Relaxed structures from a DFT study of these cases:
- an O vacancy with added 2 H near the interface of monoclinic HfO2(001) on amorphous SiO2
- an O vacancy near the interface of monoclinic HfO2(001) on amorphous SiO2

They can include metastable forms and reference structures, such as a clean host or a free molecule. Learned potentials proposed many of the starting structures, and made any amorphous part.

A periodic cell (H2Hf50O177Si39, charge +4), relaxed in r2SCAN:
268
Lattice="11.4649 0 0 0.1224 11.5557 0 0 0 26.6217" pbc="T T T"
O 0.537 4.095 0.044
O 10.506 1.829 0.092
O 2.874 8.655 0.107
O 7.939 8.837 0.117
O 3.474 11.336 0.097
O 1.155 6.76 0.173
O 6.133 4.142 0.267
O 2.791 2.294 0.526
O 9.645 5.284 0.542
O 0.571 9.326 0.477
O 7.449 0.28 0.615
Hf 5.652 11.402 0.703
O 5.404 6.97 0.803
Hf 3.478 6.79 1.042
Hf 9.985 9.008 0.983
Hf 0.785 2.238 1.209
Hf 7.751 4.496 1.219
Hf 9.157 0.788 1.395
Hf 4.696 3.185 1.401
Hf 0.116 5.572 1.577
Hf 2.403 10.113 1.556
Hf 6.809 7.978 1.668
O 1.19 0.318 1.777
O 8.285 2.679 1.77
O 3.596 4.882 1.758
O 5.847 9.721 1.886
O 10.641 7.359 2.006
O 5.468 1.434 2.365
O 10.129 10.684 2.399
O 0.907 3.777 2.542
O 7.743 6.158 2.452
O 3.289 8.364 2.579
O 10.802 1.747 2.728
O 8.599 8.664 2.724
O 6.289 4.02 2.8
O 1.708 6.29 2.778
O 3.857 10.963 2.79
O 3.545 2.849 3.244
O 10.332 5.119 3.231
O 8.145 0.561 3.275
O 1.236 9.734 3.266
O 5.896 7.588 3.5
Hf 0.207 0.004 3.654
Hf 7.133 2.287 3.675
Hf 2.608 4.614 3.698
Hf 9.494 6.971 3.708
Hf 4.84 9.352 3.762
Hf 3.966 1.05 4.042
Hf 10.853 3.349 4.149
Hf 1.764 7.936 4.13
Hf 8.662 10.306 4.092
Hf 6.315 5.683 4.161
O 1.931 0.78 4.418
O 8.844 3.039 4.492
O 4.314 5.402 4.464
O 6.649 10.053 4.459
O 11.225 7.557 4.571
O 5.864 1.32 5.041
O 1.299 3.631 5.101
O 8.22 5.926 5.115
O 10.542 10.55 5.054
O 3.637 8.256 5.163
O 11.137 1.467 5.337
O 6.592 3.793 5.371
O 2.048 6.076 5.405
O 8.946 8.383 5.383
O 4.375 10.725 5.388
O 3.587 2.049 5.911
O 1.356 8.979 5.932
O 8.275 11.304 5.936
O 10.487 4.377 5.962
O 5.954 6.59 6.053
Hf 1.582 1.744 6.283
Hf 8.475 4.055 6.337
Hf 10.844 8.62 6.345
Hf 6.287 10.973 6.303
Hf 3.919 6.363 6.356
Hf 9.907 0.413 6.706
Hf 5.312 2.776 6.69
Hf 0.757 5.066 6.781
Hf 7.708 7.328 6.769
Hf 3.088 9.661 6.751
O 8.955 2.227 7.14
O 4.352 4.552 7.138
O 6.699 9.109 7.077
O 2.131 11.449 7.056
O 11.288 6.857 7.245
O 6.192 1.072 7.669
O 1.638 3.362 7.714
O 10.862 10.272 7.663
O 8.57 5.646 7.778
O 3.99 7.951 7.767
O 0.086 1.289 7.952
O 7.003 3.627 7.987
O 4.783 10.519 8.025
O 2.419 5.937 8.053
O 9.32 8.195 8.074
O 8.8 0.061 8.549
O 4.25 2.469 8.514
O 1.997 9.302 8.538
O 11.14 4.708 8.631
O 6.664 7.027 8.698
Hf 7.9 1.861 8.881
Hf 5.652 8.769 8.865
Hf 1.067 11.117 8.881
Hf 3.298 4.246 8.973
Hf 10.219 6.499 9.074
Hf 4.647 0.693 9.248
Hf 0.161 2.893 9.367
Hf 7.087 5.179 9.436
Hf 9.369 9.827 9.365
Hf 2.474 7.561 9.465
O 2.707 0.251 9.662
O 7.29 9.601 9.747
O 9.63 2.416 9.868
O 5.084 4.89 9.879
O 0.506 7.123 9.938
O 11.229 10.126 10.216
O 6.535 0.745 10.298
O 2.022 3.193 10.304
O 8.954 5.354 10.427
O 4.452 7.876 10.412
O 0.464 0.984 10.547
O 7.316 3.235 10.514
H 5.119 10.253 10.592
O 2.853 5.637 10.66
O 9.64 7.884 10.803
O 4.316 1.663 11.047
H 7.223 8.36 11.129
O 2.108 8.805 11.17
O 8.968 10.884 11.217
O 11.246 3.856 11.263
Hf 2.321 1.193 11.536
O 6.726 6.018 11.543
Hf 9.227 3.58 11.577
Hf 7.052 10.616 11.589
Hf 4.719 5.848 11.693
Hf 6.118 2.221 11.824
Hf 0.108 8.212 11.755
Hf 3.871 9.37 11.937
Hf 10.777 11.536 11.859
Hf 1.558 4.57 12.036
O 7.255 8.577 12.08
O 3.118 11.109 12.277
Hf 8.49 6.843 12.403
O 5.001 3.846 12.536
O 1.462 6.834 12.598
O 11.011 9.818 12.723
O 9.655 1.654 12.802
O 2.534 2.867 12.842
O 7.228 0.706 12.885
O 7.631 3.092 13.041
O 4.007 7.649 13.037
O 5.519 10.506 13.048
O 0.771 0.614 13.105
O 9.348 4.946 13.097
O 10.514 7.03 13.21
O 3.272 5.342 13.306
O 4.764 1.567 13.596
Si 3.969 3.074 13.587
Si 2.705 6.832 13.644
Si 8.274 1.736 13.677
O 0.479 4.719 13.668
Si 10.614 5.537 13.983
Si 5.056 0.026 14.247
O 1.634 9.792 14.245
O 8.066 7.067 14.307
Si 0.903 11.28 14.457
O 10.841 11.067 15.012
O 3.841 3.465 15.094
O 2.281 7.376 15.1
O 3.974 10.937 15.062
O 8.218 1.695 15.286
O 6.175 0.246 15.368
O 8.963 9.21 15.509
O 10.39 5.353 15.561
Si 1.609 8.79 15.552
O 1.61 0.415 15.672
Si 8.244 7.758 15.758
O 11.512 8.674 15.924
Si 10.367 9.838 15.987
Si 6.896 1.393 16.249
Si 2.961 11.103 16.311
O 5.994 2.739 16.404
O 6.785 7.93 16.396
Si 4.6 3.58 16.512
O 4.785 5.163 16.748
O 2.443 9.599 16.691
O 9.076 6.977 16.927
Si 10.266 5.891 17.091
O 3.492 0.337 17.537
O 0.19 6.589 17.537
O 10.265 10.411 17.471
O 3.548 2.987 17.566
O 4.581 7.714 17.618
O 7.199 0.792 17.709
Si 6.074 8.347 17.779
Si 4.221 6.153 17.912
O 6.27 9.941 17.869
O 2.643 5.987 18.106
O 9.997 4.76 18.249
Si 3.101 1.679 18.385
O 1.52 1.642 18.678
Si 7.028 11.091 18.726
Si 1.233 6.391 18.758
Si 10.071 10.611 19.057
O 5.013 5.675 19.238
O 6.662 7.727 19.169
O 8.471 10.666 19.34
O 10.725 0.399 19.483
O 1.383 7.757 19.589
O 3.984 1.712 19.718
Si 10.726 4.421 19.697
O 0.664 5.232 19.724
Si 0.397 1.485 19.843
O 11.059 2.87 19.944
O 10.775 9.391 19.861
O 5.976 11.392 19.911
Si 6.164 6.463 20.05
O 7.417 5.507 20.337
O 1.826 10.168 20.445
Si 0.753 8.942 20.46
Si 4.829 0.783 20.721
O 9.824 4.87 20.966
O 1.19 1.037 21.21
O 5.468 6.844 21.48
O 5.831 1.717 21.564
Si 8.35 5.032 21.567
Si 2.198 11.268 21.59
O 3.806 11.553 21.595
O 5.206 4.212 21.987
O 0.551 8.498 22.015
O 7.749 3.615 22.141
Si 6.251 3.03 22.373
Si 5.03 5.721 22.556
O 8.312 6.182 22.742
O 1.692 10.637 23.025
O 3.546 5.872 23.133
Si 0.752 9.337 23.377
O 6.081 2.552 23.929
O 5.981 5.829 23.869
Si 7.38 6.584 24.01
O 10.781 9.768 23.981
O 10.15 0.679 24.319
O 1.683 4.712 24.346
O 7.102 8.152 24.279
O 11.246 2.977 24.404
O 8.279 10.403 24.491
O 3.569 1.454 24.605
Si 3.192 5.192 24.555
O 1.367 8.408 24.56
O 10.675 5.488 24.756
Si 9.811 10.752 24.78
Si 4.83 2.477 24.909
O 4.108 3.919 24.984
Si 0.313 4.358 25.049
Si 11.106 1.601 25.186
Si 7.28 9.405 25.289
O 8.101 6.012 25.367
O 1.143 1.072 25.672
O 5.965 10.216 25.737
O 3.357 6.222 25.764
Si 9.658 6.192 25.783
Si 2.772 1.101 25.973
O 10.116 7.705 26.016
Si 1.391 8.247 26.151
O 5.24 1.857 26.386
O 9.934 10.767 26.423

A periodic cell (H2Hf50O177Si39, charge +4), relaxed in r2SCAN:
268
Lattice="11.4649 0 0 0.1224 11.5557 0 0 0 26.6217" pbc="T T T"
O 0.539 4.09 0.044
O 10.504 1.828 0.092
O 2.876 8.652 0.102
O 7.941 8.835 0.12
O 3.471 11.329 0.1
O 1.167 6.753 0.18
O 6.132 4.141 0.27
O 2.791 2.288 0.529
O 9.645 5.28 0.545
O 0.574 9.318 0.482
O 7.449 0.273 0.621
Hf 5.655 11.398 0.697
O 5.413 6.968 0.802
Hf 3.487 6.786 1.022
Hf 9.988 9.003 0.98
Hf 0.785 2.232 1.207
Hf 7.751 4.492 1.217
Hf 9.155 0.783 1.394
Hf 4.697 3.183 1.397
Hf 0.12 5.57 1.575
Hf 2.402 10.106 1.553
Hf 6.813 7.976 1.669
O 1.185 0.309 1.779
O 8.285 2.675 1.774
O 3.591 4.881 1.755
O 5.847 9.717 1.887
O 10.642 7.354 2.011
O 5.468 1.433 2.368
O 10.131 10.68 2.405
O 0.909 3.772 2.542
O 7.745 6.154 2.456
O 3.288 8.357 2.576
O 10.803 1.744 2.729
O 8.602 8.66 2.732
O 6.289 4.019 2.801
O 1.7 6.285 2.791
O 3.856 10.96 2.79
O 10.334 5.114 3.235
O 8.148 0.556 3.283
O 3.552 2.85 3.252
O 1.241 9.731 3.279
O 5.899 7.585 3.502
Hf 7.132 2.282 3.669
Hf 2.611 4.612 3.696
Hf 9.496 6.964 3.709
Hf 0.327 11.553 3.653
Hf 4.838 9.345 3.756
Hf 3.966 1.044 4.037
Hf 10.856 3.344 4.145
Hf 1.763 7.929 4.131
Hf 8.664 10.3 4.095
Hf 6.316 5.681 4.158
O 1.929 0.786 4.411
O 8.846 3.036 4.492
O 4.315 5.406 4.462
O 6.649 10.048 4.46
O 11.224 7.553 4.579
O 5.865 1.313 5.042
O 1.301 3.624 5.103
O 8.222 5.918 5.121
O 10.544 10.539 5.062
O 3.635 8.251 5.162
O 11.132 1.456 5.339
O 6.592 3.786 5.368
O 2.049 6.068 5.412
O 8.947 8.377 5.398
O 4.369 10.717 5.384
O 3.589 2.026 5.926
O 8.276 11.291 5.949
O 10.491 4.367 5.967
O 1.359 8.949 5.958
O 5.957 6.585 6.055
Hf 1.581 1.729 6.277
Hf 8.479 4.045 6.328
Hf 6.283 10.967 6.296
Hf 3.921 6.364 6.356
Hf 10.845 8.613 6.353
Hf 9.906 0.402 6.71
Hf 5.314 2.772 6.685
Hf 0.766 5.053 6.776
Hf 7.707 7.322 6.772
Hf 3.093 9.657 6.751
O 2.099 11.425 7.038
O 8.946 2.213 7.137
O 4.342 4.544 7.127
O 6.704 9.105 7.083
O 11.286 6.842 7.255
O 6.196 1.065 7.669
O 1.644 3.351 7.714
O 10.859 10.262 7.674
O 8.576 5.636 7.788
O 3.991 7.953 7.767
O 0.077 1.284 7.951
O 7.004 3.629 7.979
O 4.783 10.518 8.006
O 2.42 5.931 8.063
O 9.327 8.178 8.109
O 4.286 2.481 8.531
O 8.813 0.06 8.584
O 11.142 4.692 8.634
O 2.017 9.315 8.579
O 6.664 7.023 8.684
Hf 7.885 1.857 8.874
Hf 5.669 8.774 8.873
Hf 1.05 11.114 8.885
Hf 3.304 4.237 8.965
Hf 10.234 6.478 9.071
Hf 4.64 0.681 9.239
Hf 0.168 2.87 9.358
Hf 7.099 5.179 9.413
Hf 9.359 9.815 9.389
Hf 2.484 7.563 9.47
O 2.675 0.339 9.594
O 7.309 9.605 9.746
O 9.623 2.408 9.857
O 5.102 4.902 9.858
O 0.496 7.122 9.956
O 11.232 10.104 10.236
O 6.537 0.757 10.298
O 2.019 3.171 10.294
O 4.439 7.834 10.384
O 7.31 3.241 10.517
O 8.955 5.338 10.453
H 5.072 10.295 10.492
O 0.444 0.966 10.565
O 2.863 5.601 10.669
O 9.616 7.867 10.892
O 4.312 1.621 11.062
O 2.171 8.7 11.245
O 11.237 3.836 11.253
O 8.958 10.774 11.301
Hf 2.322 1.158 11.533
O 6.731 6.156 11.51
H 6.476 7.942 11.525
Hf 7.001 10.622 11.542
Hf 9.227 3.512 11.563
Hf 4.713 5.84 11.669
Hf 6.099 2.215 11.843
Hf 0.16 8.181 11.792
Hf 10.783 11.482 11.889
Hf 1.542 4.528 12.005
Hf 4.068 9.294 11.982
O 6.346 8.733 12.072
O 3.057 10.968 12.092
Hf 8.598 6.718 12.355
O 5.03 3.905 12.501
O 1.488 6.743 12.606
O 11.062 9.776 12.747
O 9.658 1.636 12.796
O 2.543 2.865 12.815
O 7.228 0.714 12.881
O 7.649 3.094 13.037
O 4.014 7.524 13.046
O 5.412 10.718 13.007
O 0.799 0.597 13.118
O 9.378 4.932 13.085
O 10.579 6.982 13.254
O 3.265 5.233 13.354
O 4.778 1.716 13.599
Si 3.935 3.247 13.587
Si 8.274 1.727 13.679
O 0.502 4.643 13.677
Si 2.71 6.748 13.679
Si 10.66 5.484 14.004
O 8.051 7.172 14.182
Si 5.013 0.185 14.252
O 1.652 9.813 14.269
Si 0.891 11.282 14.487
O 3.899 11.116 15.025
O 10.812 11.072 14.987
O 3.819 3.473 15.135
O 2.272 7.369 15.099
O 8.22 1.704 15.288
O 6.139 0.31 15.376
O 8.978 9.213 15.492
O 10.401 5.268 15.566
Si 1.638 8.806 15.566
Si 8.235 7.772 15.689
O 1.525 0.408 15.754
O 11.546 8.719 15.967
Si 10.367 9.855 15.992
Si 6.896 1.431 16.262
O 6.783 7.919 16.348
Si 2.941 11.152 16.329
O 6.016 2.792 16.417
Si 4.609 3.612 16.533
O 4.784 5.201 16.737
O 2.521 9.606 16.675
O 9.065 6.94 16.824
Si 10.251 5.868 17.075
O 0.167 6.583 17.515
O 10.231 10.438 17.468
O 3.485 0.373 17.556
O 3.58 3.024 17.61
O 4.597 7.739 17.612
O 7.191 0.814 17.715
Si 6.105 8.345 17.751
O 6.328 9.934 17.846
Si 4.217 6.185 17.907
O 2.635 6.029 18.081
O 9.974 4.764 18.254
Si 3.11 1.714 18.414
O 1.528 1.691 18.696
Si 1.216 6.405 18.736
Si 7.03 11.102 18.724
O 6.69 7.703 19.136
Si 10.066 10.637 19.058
O 4.998 5.69 19.232
O 8.471 10.709 19.362
O 10.741 0.415 19.471
O 1.353 7.77 19.571
Si 10.72 4.431 19.698
O 0.661 5.237 19.701
O 3.983 1.729 19.75
Si 0.401 1.505 19.852
O 10.765 9.412 19.859
O 5.95 11.383 19.889
O 11.05 2.882 19.961
Si 6.17 6.458 20.034
O 7.412 5.488 20.329
O 1.821 10.171 20.445
Si 0.739 8.953 20.456
Si 4.832 0.778 20.729
O 9.826 4.89 20.968
O 1.193 1.041 21.215
O 5.483 6.839 21.47
O 5.85 1.698 21.57
Si 8.347 5.03 21.564
Si 2.197 11.268 21.593
O 3.807 11.547 21.601
O 5.22 4.202 21.978
O 0.543 8.502 22.01
O 7.759 3.609 22.143
Si 6.261 3.019 22.371
Si 5.038 5.713 22.542
O 8.305 6.182 22.737
O 1.69 10.633 23.026
O 3.55 5.855 23.113
Si 0.748 9.333 23.376
O 6.083 2.548 23.93
O 5.978 5.826 23.864
Si 7.377 6.581 24.009
O 10.778 9.766 23.983
O 10.149 0.677 24.322
O 1.685 4.724 24.348
O 7.103 8.148 24.282
O 11.258 2.973 24.402
Si 3.201 5.19 24.545
O 8.278 10.402 24.497
O 3.567 1.445 24.605
O 1.36 8.402 24.56
O 10.674 5.481 24.757
Si 9.811 10.75 24.784
Si 4.829 2.469 24.907
O 4.104 3.909 24.979
Si 0.318 4.356 25.048
Si 11.107 1.599 25.186
Si 7.28 9.4 25.291
O 8.101 6.007 25.365
O 1.143 1.068 25.678
O 3.383 6.225 25.746
O 5.963 10.208 25.738
Si 9.658 6.187 25.783
Si 2.772 1.095 25.974
O 10.12 7.698 26.021
Si 1.391 8.239 26.152
O 5.237 1.85 26.386
O 9.938 10.764 26.427

A periodic cell (H2Hf50O177Si39, charge +4), relaxed in r2SCAN:
268
Lattice="11.4649 0 0 0.1224 11.5557 0 0 0 26.6217" pbc="T T T"
O 0.536 4.092 0.039
O 10.507 1.828 0.087
O 2.877 8.654 0.1
O 7.941 8.842 0.114
O 3.475 11.335 0.1
O 1.161 6.757 0.176
O 6.128 4.143 0.268
O 2.789 2.294 0.52
O 9.649 5.282 0.545
O 0.575 9.324 0.476
O 7.451 0.285 0.601
Hf 5.659 11.404 0.692
O 5.411 6.98 0.781
Hf 3.49 6.791 1.028
Hf 9.988 9.008 0.976
Hf 0.785 2.237 1.204
Hf 7.749 4.496 1.212
Hf 9.155 0.788 1.386
Hf 4.695 3.183 1.395
Hf 0.118 5.572 1.572
Hf 2.405 10.111 1.551
Hf 6.81 7.981 1.659
O 1.192 0.318 1.777
O 8.289 2.683 1.769
O 3.601 4.887 1.759
O 5.852 9.727 1.887
O 10.645 7.359 2.006
O 5.466 1.435 2.364
O 7.742 6.16 2.446
O 10.13 10.685 2.396
O 0.908 3.777 2.537
O 3.289 8.362 2.571
O 10.804 1.747 2.726
O 8.601 8.663 2.717
O 6.292 4.02 2.801
O 1.705 6.287 2.782
O 3.853 10.959 2.8
O 3.539 2.846 3.237
O 10.33 5.117 3.228
O 8.136 0.557 3.261
O 1.234 9.732 3.262
O 5.886 7.581 3.484
Hf 0.211 0.004 3.649
Hf 7.136 2.286 3.669
Hf 2.608 4.612 3.691
Hf 9.494 6.969 3.7
Hf 4.843 9.351 3.758
Hf 3.968 1.052 4.038
Hf 10.852 3.35 4.144
Hf 1.764 7.935 4.119
Hf 8.666 10.307 4.082
Hf 6.321 5.685 4.154
O 1.933 0.778 4.42
O 8.846 3.031 4.498
O 4.319 5.388 4.466
O 6.655 10.035 4.468
O 11.226 7.552 4.572
O 5.866 1.321 5.037
O 1.299 3.63 5.098
O 8.22 5.926 5.108
O 10.543 10.549 5.052
O 3.632 8.257 5.153
O 11.14 1.468 5.335
O 6.596 3.796 5.377
O 2.05 6.072 5.402
O 8.946 8.386 5.373
O 4.387 10.722 5.397
O 3.591 2.058 5.906
O 1.356 8.985 5.926
O 8.279 11.323 5.911
O 10.488 4.379 5.959
O 5.953 6.616 6.037
Hf 1.585 1.755 6.277
Hf 8.48 4.05 6.338
Hf 3.92 6.347 6.339
Hf 10.843 8.616 6.334
Hf 6.3 10.975 6.301
Hf 9.908 0.418 6.697
Hf 5.317 2.774 6.69
Hf 3.08 9.665 6.733
Hf 0.757 5.066 6.78
Hf 7.71 7.337 6.76
O 4.366 4.556 7.145
O 6.724 9.132 7.121
O 2.15 11.458 7.052
O 8.966 2.224 7.153
O 11.302 6.861 7.247
O 6.194 1.073 7.664
O 1.645 3.367 7.713
O 3.998 7.947 7.743
O 10.888 10.281 7.663
O 8.565 5.662 7.762
O 0.095 1.291 7.952
O 7.019 3.62 7.995
O 9.338 8.209 8.049
O 2.426 5.939 8.053
O 4.795 10.513 8.05
O 8.764 0.025 8.512
O 4.261 2.473 8.518
O 2.022 9.304 8.538
O 11.138 4.707 8.626
O 6.646 7.021 8.68
Hf 5.567 8.723 8.83
Hf 7.907 1.848 8.902
Hf 1.114 11.139 8.878
Hf 3.301 4.247 8.977
Hf 10.209 6.5 9.069
Hf 4.676 0.702 9.258
Hf 9.498 9.85 9.335
Hf 0.155 2.898 9.374
Hf 7.09 5.173 9.427
Hf 2.44 7.55 9.479
O 2.732 0.255 9.669
O 7.38 9.364 9.838
O 9.63 2.399 9.883
O 5.086 4.897 9.884
O 0.5 7.106 9.953
O 11.297 10.133 10.21
O 6.55 0.715 10.296
O 2.022 3.194 10.305
H 7.628 8.541 10.304
O 8.942 5.34 10.387
O 4.419 7.874 10.397
O 7.301 3.235 10.526
O 0.48 0.994 10.55
H 5.22 10.183 10.62
O 2.846 5.636 10.665
O 9.649 7.915 10.736
O 4.323 1.664 11.053
O 8.994 10.945 11.122
O 2.099 8.79 11.186
O 11.243 3.859 11.265
Hf 2.327 1.202 11.545
O 6.712 6.115 11.548
Hf 9.212 3.613 11.59
Hf 4.724 5.835 11.696
Hf 7.122 10.518 11.731
Hf 6.136 2.168 11.83
Hf 0.087 8.219 11.765
Hf 10.651 0.011 11.857
Hf 3.874 9.37 11.933
Hf 1.551 4.574 12.04
O 3.097 11.098 12.258
O 7.527 8.742 12.354
O 5.02 3.845 12.521
Hf 8.405 6.977 12.473
O 1.452 6.842 12.612
O 10.978 9.835 12.705
O 9.673 1.66 12.827
O 2.543 2.877 12.846
O 7.265 0.666 12.927
O 7.626 3.065 13.047
O 4.007 7.653 13.034
O 0.772 0.615 13.122
O 9.348 4.938 13.099
O 5.476 10.523 13.071
O 10.477 7.059 13.211
O 3.273 5.345 13.306
O 4.774 1.579 13.594
Si 3.986 3.093 13.581
Si 2.708 6.836 13.647
Si 8.291 1.729 13.7
O 0.469 4.762 13.666
Si 10.582 5.561 13.981
Si 5.037 0.045 14.27
O 1.619 9.789 14.251
O 8.052 6.936 14.408
Si 0.879 11.271 14.469
O 10.813 11.037 15.008
O 3.866 3.479 15.091
O 2.293 7.379 15.106
O 3.935 10.992 15.075
O 8.224 1.695 15.309
O 6.158 0.26 15.389
O 8.965 9.143 15.513
O 10.39 5.375 15.566
Si 1.612 8.788 15.56
O 1.556 0.403 15.708
Si 8.236 7.706 15.814
O 11.518 8.659 15.94
Si 10.354 9.805 15.987
Si 6.897 1.402 16.266
Si 2.929 11.117 16.334
O 6.007 2.755 16.419
O 6.78 7.919 16.44
Si 4.611 3.593 16.517
O 2.446 9.597 16.697
O 4.789 5.177 16.758
O 9.069 6.95 16.998
Si 10.27 5.87 17.111
O 10.23 10.386 17.467
O 3.46 0.342 17.564
O 3.556 2.992 17.562
O 0.196 6.568 17.553
O 7.198 0.8 17.726
O 4.572 7.724 17.652
Si 6.065 8.356 17.812
Si 4.225 6.157 17.931
O 6.27 9.95 17.882
O 2.65 5.974 18.128
O 10.012 4.726 18.258
Si 3.098 1.699 18.399
O 1.518 1.692 18.698
Si 7.03 11.099 18.74
Si 1.236 6.37 18.776
Si 10.069 10.604 19.054
O 5.026 5.676 19.25
O 6.655 7.747 19.205
O 10.744 0.387 19.45
O 8.473 10.676 19.358
O 1.376 7.74 19.603
O 3.988 1.726 19.727
Si 10.728 4.404 19.716
O 0.673 5.204 19.737
Si 0.393 1.484 19.851
O 10.775 9.385 19.859
O 5.972 11.395 19.921
O 11.033 2.852 19.986
Si 6.168 6.469 20.069
O 7.424 5.515 20.35
O 1.828 10.152 20.449
Si 0.748 8.932 20.465
Si 4.825 0.788 20.729
O 9.829 4.881 20.977
O 1.182 1.02 21.213
O 5.471 6.845 21.498
O 5.83 1.713 21.576
Si 8.354 5.032 21.578
Si 2.196 11.256 21.593
O 3.802 11.551 21.594
O 5.213 4.21 21.99
O 0.541 8.492 22.019
O 7.755 3.611 22.144
Si 6.257 3.029 22.378
Si 5.03 5.716 22.565
O 8.311 6.174 22.76
O 1.694 10.625 23.028
O 3.542 5.863 23.128
Si 0.748 9.329 23.38
O 6.085 2.554 23.936
O 5.976 5.822 23.883
Si 7.373 6.578 24.023
O 10.779 9.765 23.984
O 10.149 0.677 24.315
O 1.675 4.719 24.342
O 7.099 8.148 24.282
O 11.249 2.972 24.398
O 8.277 10.403 24.487
O 3.569 1.445 24.601
Si 3.187 5.187 24.552
O 1.363 8.398 24.561
O 10.664 5.48 24.754
Si 9.809 10.751 24.779
Si 4.827 2.472 24.907
O 4.098 3.91 24.98
Si 0.308 4.355 25.045
Si 11.107 1.597 25.181
Si 7.279 9.404 25.285
O 8.093 6.011 25.384
O 1.143 1.066 25.669
O 5.961 10.212 25.732
O 3.362 6.218 25.756
Si 9.656 6.189 25.785
Si 2.772 1.097 25.97
O 10.118 7.701 26.016
Si 1.392 8.242 26.151
O 5.236 1.853 26.385
O 9.937 10.767 26.421
